First-principles data

a (1 1 -2)-oriented NiHf4Ge4 surface (C2/m) (no spin) was studied in PBEsol, where its WF equals 4.4 eV.

Experiment gives InSb (sphalerite, F-43m) a band gap of 0.18 eV (at Γ). Within QSGW, wurtzite InSb (P63mc) is found to have a calculated energy band gap of 0.4 eV.

Within the study of doping limits (r2SCAN, against HSE06's band edges), Cd4Te3O11(TeO3) (P-1) is found to have a p-type Fermi-level pinning energy above the valence-band maximum of 1.75 eV.

a (3 1 1)-oriented cubic silver(I) molybdate surface was studied in r2SCAN+U+rVV10 (remark: may be polar), where its γ_surf equals 0.7 J m⁻².

Ni2YSi2 (I4/mmm) (start: r²SCAN) was studied in G0W0 from r2SCAN, where its Fermi-level renormalisation factor Z from single-shot GW on r²SCAN equals 0.66, its quasiparticle band narrowing at the Fermi energy (G₀W₀ on top of r²SCAN) equals 12 % and its width of the occupied bands in r²SCAN-based single-shot GW equals 6.25 eV.

Within r2SCAN, NiFe3Mo6N2 (P21) is found to have a G of 103 GPa and a Young's modulus of 274 GPa.

Pb3SnTe4 (P4/mmm) was studied in the study of doping limits (r2SCAN+rVV10, against HSE06's band edges), where its n-type doping limit below the CBM equals 0.311 eV and its p-type Fermi-level pinning energy above the valence-band maximum equals -0.56 eV.

Within r2SCAN, Ag16Cd8PtSi7O32 (P1) is found to have a mass density of 6.76 g/cm³, an energy relative to competing phases of 101 meV/atom and a cohesive energy Ec of 4.19 eV/atom.

Zn2FeAlTi2(PO4)6 (R3) was studied in r2SCAN+U, where its mass density equals 3.43 g/cm³ and its energy relative to competing phases equals 7 meV/atom.

Within RPA, on RPBE's structures, a (11-20)-oriented Fe5Ge surface (P-3m1) (sites: 1) is found to have a ΔE_C* (RPA) of 1.34 eV, a ΔE_O* (RPA) of -1.18 eV and an adsorption energy difference (C minus O) in the random phase approximation of 2.52 eV.

Within HSE06, scheelite-type sodium technetate(VII) is found to have a calculated energy band gap of 4.1 eV.

Hf6GaN3 (P21/m) was studied in LDA, where its G equals 97 GPa and its Young's modulus equals 247 GPa.

Within r2SCAN+rVV10, Ge3TeSe2 (P3m1) is found to have a mass density of 5.74 g/cm³, an energy relative to competing phases of 56 meV/atom and a cohesive energy Ec of 3.47 eV/atom.

Within r2SCAN, from the Fermi surface, Al2CoY (Cmcm) is found to have an average plasma frequency ωp of 3.62 eV.

Within r2SCAN, AlLi4SbO6 (C2) is found to have a volume per atom of 9 A^3/atom.

InAsS (P21/m) was studied in r2SCAN+rVV10, where its calculated energy band gap equals 0.8 eV.

Within r2SCAN+rVV10, rock-salt YBi (Fm-3m) is found to have an average formation energy E_f for a vacancy set of 2.72 eV.

Experimentally, GaSe (phase not stated) has a density of 5 g/cm³. δ-GaSe (P63mc) was studied in r2SCAN+D4, where its mass density equals 5.00 g/cm³ and its energy relative to competing phases equals -92 meV/atom.

La4B6O15 (C2/c) was studied in r2SCAN, where its calculated Eg (direct) equals 5.35 eV.

a (21-30)-oriented TaRaSe3 surface (P63/mmc) was studied in r2SCAN+rVV10, where its WF equals 3.6 eV.

Rh12Ca2Ge7 (P-6) was studied in r2SCAN, where its average formation energy E_f for a vacancy set equals 1.33 eV.

V on Ag's site in chalcopyrite AgInS2 (I-42d) was studied in the study of a defect (r2SCAN, along one configuration coordinate), where its defect emission linewidth (FWHM) at T = 300 K equals 0.32 eV and its HR factor of the defect equals 12.5.

Within r2SCAN0, BeMg24Ca7O32 (Cm) is found to have a total magnetic moment per atom of 0.0 μ_B/atom.

Within r2SCAN, the (001) surface of Mg7NiO8 (P4/mmm) is found to have a H adsorption energy (r2SCAN) of 1.28 eV.

Ag_i in Sn3GeO8 (Immm) was studied in r2SCAN, against HSE06's band edges, where its ionisation energy of the defect's deepest level with respect to the closer band edge equals 1.36 eV.

Within the study of adsorption in HSE06+D4 (starting from r2SCAN+rVV10's structures), a (0001)-oriented trigonal GST147 surface (remark: at this coverage) is found to have a hydrogen adsorption energy E_ads at the HSE06-D4 level of 0.65 eV.

Within HSEsol, Zn24Hg7GeSe32 (Cm) is found to have a calculated energy band gap of 1.1 eV.

AlZnHf (Imma) was studied in PBEsol, where its total magnetic moment per atom equals 0.0 μ_B/atom.

Within r2SCAN+rVV10, NiCoB (Fmmm) is found to have a highest magnetic moment on any atom of 1.47 μ_B, a volume magnetization μ0M of 0.00 T, an absolute value of the spin polarization at EF of 0.00 % and a FM stabilisation energy against the most favourable competing order of -44 meV per magnetic atom.

AlCa2O3Cl (P4/nmm) was studied in r2SCAN+rVV10, where its ΔEf equals -3.3 eV/atom.

The (011) surface of Bi3RuO7 (C2221) was studied in the study of adsorption in HSE06 (starting from r2SCAN's structures), where its E_ads of OH (HSE06) equals 0.35 eV.

The (100) surface of LaPd6Cu6 (Immm) was studied in r2SCAN, where its WF equals 4.2 eV.